Computed values

formula	symmetry	case	functional	result
Co6InGa5	P-3m1	-	r2SCAN meta-GGA	ρ 9.24 g/cc; decomposition energy ΔEd (compound minus competing phases) 65 meV/atom; cohesive energy of the solid 3.84 eV/atom; total DOS at the Fermi energy 0.34 per eV per atom
ZnGa2GeN4	Pmn2_1	temperature: 300	r2SCAN meta-GGA	max. principal κL (300 K, BTE, r2SCAN) 94.85 W/(m·K); isotope-pure κph at T = 300 K, averaged over directions (BTE, r2SCAN) 100.25 W/(m·K); fractional four-phonon contribution to the inverse lifetime of heat-carrying phonons at 300 K from Boltzmann transport theory at the r2SCAN level 3.5 %; MFP below which phonons contribute 50% of κ_lat at 300 K (r²SCAN, BTE) 594.9 nm; a-axis lattice thermal conductivity at 300 K (r2SCAN, phonon BTE) 89.57 W/(m·K); κL along b at 300 K (r2SCAN, phonon BTE) 91.19 W/(m·K)
HgCd2S3	Cc	-	a fit to the RPA's screening (on r2SCAN's bands)	screening parameter μ 1.22 Å⁻¹
Ho5Pt2Bi	I4/mcm	-	r2SCAN+rVV10	ΔHf -1.06 eV/atom